DFT results

| compound | space group | case | experiment | theory | remark | electron effective mass m* [m0] |
|---|---|---|---|---|---|---|
| BaPbZr2O6 | Pmm2, #25 | (001) biaxial strain, ε = -3% | - | rSCAN | - | 0.69 |
| WMoTe4 | P-6m2 | -0.75% biaxial strain in the (0001) plane | - | rev-vdW-DF2 | - | 0.43 |
| AgHgAsS3 | Cc | -4.5% biaxial strain in the (001) plane, other dimensions held | - | DFT (PBEsol) | - | 0.89 |
| InAlO3 | Cm, #8 | - | - | DFT (PBE) | - | 0.26 |
| B12GeC2 | Cm, #8 | ε_[001] = +1.2%, uniaxial | - | GLLB-SC | doubtful | 0.42 |
| SnTiS4 | P3m1, #156 | - | - | r2SCAN meta-GGA | - | 0.90 |
| carborundum (SiC) | P6_3mc, #186 | (0001) biaxial strain, ε = -0.5% | unstrained SiC (α, P63mc): electron mass = 0.6 m_e (averaged effective mass) | DFT (PBEsol) | - | 0.41 |
| W3MoTe8 | Pmm2 | +3% biaxial strain in the (010) plane | - | GLLB-SC | - | 0.54 |
| CaPbZr2O6 | I-42m, #121 | same cell size and shape as SrPbZr2O6 | - | DFT (PBEsol) | doubtful | 0.50 |
| CdZnTe2 | P3m1 | +1.6% uniaxial strain along [1-100] | - | DFT (PBEsol) | - | 0.07 |
| CuGaW2O8 | C2/c, #15 | - | - | DFT (PBEsol) | doubtful | 1.88 |
| HfZr2SiO8 | C2/m, #12 | - | - | SCAN | - | 0.73 |
| MgHgZn2Te4 | P-4m2, #115 | - | - | DFT (PBE) | - | 0.07 |
| cubic lanthanum aluminum oxide | - | under biaxial strain of +1.6% in the (001) plane, other dimensions fixed | - | DFT-LDA | - | 0.51 |
| ordered Ge1.5Si1.5N4 | Cc, #9 | at p = 5 GPa | - | r2SCAN+D3(BJ) | - | 0.40 |
| MgSn3O4 | P4mm, #99 | - | - | rev-vdW-DF2 | - | 0.49 |
| GeSc2S2Te2 | Imm2, #44 | - | - | DFT (PBE) | doubtful: the gap is so narrow that the bands may be inverted | 0.71 |
| tetralithium silicate (Li4SiO4) | Cmcm, #63 | - | - | DFT (PBEsol) | - | 0.61 |
| Cs4CdAsP | R3m, #160 | - | - | r2SCAN meta-GGA | - | 0.30 |
| AlTaO4 | C2/m | -2.25% uniaxial strain along [010] | - | r2SCAN meta-GGA | doubtful | 1.32 |
| InAl3P2As2 | Pmm2, #25 | ε_[100] = -1.6%, uniaxial | - | r2SCAN meta-GGA | - | 0.30 |
| Hf3Si3N8 | C2, #5 | - | - | GLLB-SC | - | 0.73 |
| Ga4AlN5 | R3m | +1.12% shear strain between [1-100] and [0001] | - | DFT (PBEsol) | - | 0.19 |
| MnSbS3 | R-3 | - | - | r2SCAN+rVV10 | - | 1.00 |
| double perovskite Ba2CaTeO6 | - | at p = 6 GPa | - | DFT (PBEsol) | - | 0.48 |
| YInN2 | P-3m1 | at 2 GPa | - | DFT (PBEsol) | - | 0.31 |
| NaLiTaNbO6 | C2, #5 | (100) biaxial strain, ε = +2% | - | GLLB-SC | doubtful | 5.21 |
| titanium orthosilicate (TiSiO4) | F-43m, #216 | same cell size and shape as SnSiO4 | - | r2SCAN meta-GGA | - | 4.66 |
| Li2ZrMoO6 | R3, #146 | - | - | DFT (PBE) | doubtful | 1.54 |
| monoclinic SrBiO3 | - | - | - | DFT (PBEsol) | - | 0.38 |
| barium monoferrite (BaFe2S4) | I4/m | +2.4% biaxial strain in the (001) plane, other dimensions held | - | DFT (PBE) | - | 4.90 |
| ferroelectric lithium metatantalate | - | ε_[11-20] = +1.5%, uniaxial | - | r2SCAN meta-GGA | - | 0.97 |